the aqueous cleavage of the Si-Ge bond of SiHF2-GeH3 (a cluster model of SiGe) by F⁻, 3 further explicit waters, etchant at 1 mol/L, associative path by ωB97M-V/SMD//B3LYP-D4 (remark: this method missed its lab check; in ωB97M-V/SMD it lies below a neighboring minimum, so is no barrier from that side) -> Gibbs energy of the second transition state relative to the separated reactants (Si-O forms, 25 °C) 17.0 kJ/mol, Gibbs energy of the fourth transition state relative to the separated reactants (2 H transfers, 25 °C) 7.2 kJ/mol
amorphous InGaZnO_x (In/Ga/Zn molar ratio 3/2/1), O atom (bonded to 1 In and 2 Ga; 3.72 Å from the defect) at an O vacancy (charge +2; the missing O was bonded to 2 In and 1 Ga; nearest metals In at 2.0 Å, In at 2.4 Å, Ga at 2.6 Å, Ga at 3.0 Å and Ga at 3.4 Å) by HSE06 on r²SCAN geometries (remark: such values missed their lab check; a learned potential made the glass) -> quadrupole coupling C_Q of ¹⁷O 5.01 MHz
wz-AlN:B,La with 8.33% B and 8.33% La as percentages of all cation sites, σ = 0, single SQS configuration, Al40B4La4N48 by DFT-LDA -> static permittivity perpendicular to c (at fixed strain) 10.90, static permittivity along c (at fixed strain) 12.00
α-cristobalite SiO2(101) slab with single (Q3) silanols at a coverage of 4.9 nm⁻², Al atom (in AlCl2; bonded to 2 Cl, and to 2 O of the surface) of the adsorbed product of the step O-H* + AlCl3 → O-AlCl2* + HCl, at a coverage of 0.61/nm² by PBEsol ΔSCF on r²SCAN+rVV10 geometries (remark: its lab check passed, but had no case like this; its calibration, in a metal, may not carry over; the product may have lower forms) -> core-level Al 2p3/2 binding energy (from the vacuum level of the adsorbate-free surface, calibrated to one measured line) 80.77 eV
gas-phase dissociative electron attachment e⁻ + SiH2(OMe2) → SiH(OMe2)⁻ (as loosely held pieces) + H by PBE0-D3(BJ)//ωB97X-D3(BJ) (remark: not checked against measurements) -> thermochemical threshold energy at 0 K 2.39 eV
monoclinic HfO2 in P2_1/c, monoclinic, point defect Fe_Hf, charge -1, spin 5/2, about C1 symmetry, nucleus: O with 1 Fe at 1.97 Å and 2 Hf at 2.05 to 2.11 Å, 1.97 Å from the atom with the most spin by PBEsol on HSE06 geometries -> isotropic ¹⁷O hyperfine coupling a -12.8 MHz, axial ¹⁷O hyperfine coupling b (A∥ = a + 2b) -2.15 MHz, quadrupole coupling eQVzz/h of ¹⁷O -1.91 MHz, net spin on the atom (in its Voronoi cell) 0.177 electrons
reaction Ti(CH3)Br3* + H* → TiBr3* + CH4* on Al-terminated Al3Ti(110) by rev-vdW-DF2 (remark: this method puts whole depositions too far uphill; the program warned about an electronic state) -> reaction energy (each species adsorbed separately) -0.22 eV
SiHOC(CH3)(CHC(CH3)(O))(a) fragmentation to acac(a) + SiH(a) on (111)-oriented CoSi2 with a terminating layer of Si, acac: acetylacetonate by RPBE//rev-vdW-DF2 (remark: the barrier may be too low, as DFT didn't follow the whole path) -> activation barrier from the adsorbed reactant 1.10 eV